First-principles data

The (100) surface of orthorhombic potassium triniobate (KNb3O8) (Cmcm) (KNb3O8 termination above KNb3O8, from the bulk band edges) was studied in HSE06, where its electron affinity (EA) equals 3.45 eV. Ba on Hf's site next to Sc on Hf's site in monoclinic HfO2 (P21/c) was studied in PBE0 (remark: the host may rearrange around Ba_Hf–Sc_Hf(-1); the host may rearrange around Ba_Hf(0)), where its complex binding energy ((Ba_{Hf}-Sc_{Hf}) (q = -1) from Ba_{Hf} (q = 0) + Sc_{Hf} (q = -1), energy released on pairing) equals 0.87 eV.